- amorphous SiO2 on an amorphous InGaZnO4 substrate, Ga vacancy with added 3 H (charge 0; 3.0 Å into the amorphous InGaZnO4 from the interface; nearest its centre are H at 1.3 Å, O at 1.7 Å and Ga at 1.8 Å) in a stack: PBEsol on HSE06 geometries (remark: atoms' shifts narrowly missed their lab check; one small model of the interface; includes a wider rearrangement of the stack; an unsure alignment; atoms move off their sites) change in initial-state In 3d binding energy caused by the defect at one atom 2.7 Å from its centre 0.31 eV, change in initial-state Ga 2p binding energy caused by the defect at one atom 2.8 Å from its centre -0.39 eV, change in initial-state In 3d binding energy caused by the defect at one atom 2.9 Å from its centre 0.00 eV, change in initial-state Ga 2p binding energy caused by the defect at one atom 3.5 Å from its centre -0.18 eV, change in initial-state O 1s binding energy caused by the defect at one atom 3.6 Å from its centre -0.30 eV, change in initial-state Zn 2p binding energy caused by the defect at one atom 3.6 Å from its centre 0.56 eV